Computed values

When C14H22N2Sn in Cmcm is calculated with r2SCAN+rVV10, the average QTAIM atomic volume of N is 13.3 Å^3, the average QTAIM atomic volume of H is 6.6 Å^3, the average QTAIM atomic volume of Sn is 30.4 Å^3 and the average QTAIM atomic volume of C is 9.3 Å^3.

When Li2 Na2 O6 Te1 Zn1 in C2 is calculated with r²SCAN, the average QTAIM atomic volume of Na is 7.5 Å^3, the average QTAIM atomic volume of Li is 3.2 Å^3, the average QTAIM atomic volume of Zn is 9.1 Å^3, the average QTAIM atomic volume of Te is 8.5 Å^3 and the average QTAIM atomic volume of O is 14.5 Å^3.

We ran r²SCAN on Mg1 O6 Ti1 W1 in P-31c and found that its average QTAIM atomic volume of Mg is 5.1 Å^3, its average QTAIM atomic volume of Ti is 6.7 Å^3, its average QTAIM atomic volume of W is 8.5 Å^3 and its average QTAIM atomic volume of O is 13.1 Å^3.

When Ge2 K6 O7 in P2_1/c is calculated with r²SCAN, the average QTAIM atomic volume of K is 20.3 Å^3, the average QTAIM atomic volume of Ge is 8.2 Å^3 and the average QTAIM atomic volume of O is 18.8 Å^3.

When Co2 Pt8 V1 in C2/m is calculated with r²SCAN, the average QTAIM atomic volume of V is 8.9 Å^3, the average QTAIM atomic volume of Co is 10.1 Å^3 and the average QTAIM atomic volume of Pt is 16.2 Å^3.

We ran r2SCAN+rVV10 on Fr1 Se2 Y1 in R-3m and found that its average QTAIM atomic volume of Fr is 40.0 Å^3, its average QTAIM atomic volume of Y is 15.5 Å^3 and its average QTAIM atomic volume of Se is 37.8 Å^3.

When Ag3 Au2 Ca4 in P-3m1 is calculated with r²SCAN, the average QTAIM atomic volume of Ca is 14.7 Å^3, the average QTAIM atomic volume of Ag is 28.7 Å^3 and the average QTAIM atomic volume of Au is 35.2 Å^3.

We ran r²SCAN on La1 Rh2 Si2 in P4/nmm and found that its average QTAIM atomic volume of La is 19.8 Å^3, its average QTAIM atomic volume of Rh is 20.0 Å^3 and its average QTAIM atomic volume of Si is 14.0 Å^3.

When Bi2 Pt2 Sr1 in P2_1/m is calculated with r2SCAN+rVV10, the average QTAIM atomic volume of Sr is 20.1 Å^3, the average QTAIM atomic volume of Pt is 26.9 Å^3 and the average QTAIM atomic volume of Bi is 26.0 Å^3.

We ran r²SCAN on Hf3 O12 Sn1 Sr4 in P-1 and found that its average QTAIM atomic volume of Sr is 16.2 Å^3, its average QTAIM atomic volume of Hf is 9.7 Å^3, its average QTAIM atomic volume of Sn is 9.7 Å^3 and its average QTAIM atomic volume of O is 13.9 Å^3.

When UTl3 in Pm-3m is calculated with r²SCAN, the average QTAIM atomic volume of U is 24.4 Å^3 and the average QTAIM atomic volume of Tl is 27.8 Å^3.

We ran r²SCAN on Co1 Hf1 V1 in Amm2 and found that its average QTAIM atomic volume of Hf is 14.7 Å^3, its average QTAIM atomic volume of V is 13.5 Å^3 and its average QTAIM atomic volume of Co is 16.1 Å^3.

When Ag2 As1 B1 S4 in Pmn2_1 is calculated with r²SCAN, the average QTAIM atomic volume of Ag is 20.7 Å^3, the average QTAIM atomic volume of B is 4.0 Å^3, the average QTAIM atomic volume of As is 19.5 Å^3 and the average QTAIM atomic volume of S is 23.0 Å^3.

When Al2 Ni1 Ru1 in P4/mmm is calculated with r²SCAN, the average QTAIM atomic volume of Ni is 17.0 Å^3, the average QTAIM atomic volume of Ru is 22.4 Å^3 and the average QTAIM atomic volume of Al is 5.5 Å^3.

We ran r²SCAN on PdSnSb in P21/c and found that its average QTAIM atomic volume of Pd is 19.9 Å^3, its average QTAIM atomic volume of Sn is 22.7 Å^3 and its average QTAIM atomic volume of Sb is 26.3 Å^3.

We ran r²SCAN on Ba2HfZrN4 in P4mm and found that its average QTAIM atomic volume of Ba is 25.7 Å^3, its average QTAIM atomic volume of Hf is 11.7 Å^3, its average QTAIM atomic volume of Zr is 11.8 Å^3 and its average QTAIM atomic volume of N is 17.5 Å^3.

We ran r2SCAN+rVV10 on Br4 F2 Os1 Rb2 in C2/m and found that its average QTAIM atomic volume of Rb is 27.3 Å^3, its average QTAIM atomic volume of Os is 14.2 Å^3, its average QTAIM atomic volume of Br is 36.0 Å^3 and its average QTAIM atomic volume of F is 17.4 Å^3.

We ran r²SCAN on Li7NpS6 in R3 and found that its average QTAIM atomic volume of Li is 3.7 Å^3, its average QTAIM atomic volume of Np is 17.9 Å^3 and its average QTAIM atomic volume of S is 35.8 Å^3.

When Al3 Mn1 Ti2 in P6_3/mmc is calculated with r²SCAN, the average QTAIM atomic volume of Ti is 13.0 Å^3, the average QTAIM atomic volume of Mn is 21.2 Å^3 and the average QTAIM atomic volume of Al is 15.5 Å^3.

We ran r²SCAN on Ag1 Mg5 Pt4 in P4/mmm and found that its average QTAIM atomic volume of Mg is 5.3 Å^3, its average QTAIM atomic volume of Pt is 26.6 Å^3 and its average QTAIM atomic volume of Ag is 26.8 Å^3.

We ran r²SCAN on Ir2 La1 Mg4 in P4_2/mnm and found that its average QTAIM atomic volume of La is 22.3 Å^3, its average QTAIM atomic volume of Mg is 7.4 Å^3 and its average QTAIM atomic volume of Ir is 45.2 Å^3.

When C16H13Br2ClN2O3 in P21 is calculated with r2SCAN+rVV10, the average QTAIM atomic volume of C is 9.2 Å^3, the average QTAIM atomic volume of H is 6.2 Å^3, the average QTAIM atomic volume of O is 16.4 Å^3, the average QTAIM atomic volume of N is 14.1 Å^3, the average QTAIM atomic volume of Br is 34.5 Å^3 and the average QTAIM atomic volume of Cl is 30.8 Å^3.

We ran r²SCAN on Ca1 Pt2 Sr2 in Immm and found that its average QTAIM atomic volume of Sr is 21.3 Å^3, its average QTAIM atomic volume of Ca is 16.5 Å^3 and its average QTAIM atomic volume of Pt is 40.0 Å^3.

When H1 Mg2 Na1 O7 Se2 in Pnma is calculated with r²SCAN, the average QTAIM atomic volume of Na is 8.9 Å^3, the average QTAIM atomic volume of Mg is 4.7 Å^3, the average QTAIM atomic volume of H is 3.0 Å^3, the average QTAIM atomic volume of Se is 16.1 Å^3 and the average QTAIM atomic volume of O is 16.0 Å^3.

When Co1 Sr1 Zn3 in Pm-3m is calculated with r²SCAN, the average QTAIM atomic volume of Sr is 19.6 Å^3, the average QTAIM atomic volume of Co is 16.2 Å^3 and the average QTAIM atomic volume of Zn is 21.2 Å^3.

We ran r²SCAN on Bi2 La1 O6 in P-31m and found that its average QTAIM atomic volume of La is 20.1 Å^3, its average QTAIM atomic volume of Bi is 14.2 Å^3 and its average QTAIM atomic volume of O is 16.0 Å^3.

We ran r²SCAN on Mg1 N3 Zr2 in Pnma and found that its average QTAIM atomic volume of Mg is 4.8 Å^3, its average QTAIM atomic volume of Zr is 11.0 Å^3 and its average QTAIM atomic volume of N is 14.2 Å^3.

When Mn1 Pd9 Sn2 in P4/mmm is calculated with r²SCAN, the average QTAIM atomic volume of Mn is 11.1 Å^3, the average QTAIM atomic volume of Pd is 16.2 Å^3 and the average QTAIM atomic volume of Sn is 15.4 Å^3.

When Al2SeO6 in Pnnm is calculated with r²SCAN, the average QTAIM atomic volume of Al is 3.2 Å^3, the average QTAIM atomic volume of Se is 6.0 Å^3 and the average QTAIM atomic volume of O is 12.0 Å^3.

We ran r²SCAN on Fe2 Pt1 W1 in I-4m2 and found that its average QTAIM atomic volume of W is 14.3 Å^3, its average QTAIM atomic volume of Fe is 10.7 Å^3 and its average QTAIM atomic volume of Pt is 18.2 Å^3.

We ran r²SCAN on F8 Fr1 Re1 in P4/nmm and found that its average QTAIM atomic volume of Fr is 39.5 Å^3, its average QTAIM atomic volume of Re is 7.5 Å^3 and its average QTAIM atomic volume of F is 14.7 Å^3.

When Fe1 Ga1 La1 in C2/m is calculated with r²SCAN, the average QTAIM atomic volume of La is 24.2 Å^3, the average QTAIM atomic volume of Fe is 17.4 Å^3 and the average QTAIM atomic volume of Ga is 23.2 Å^3.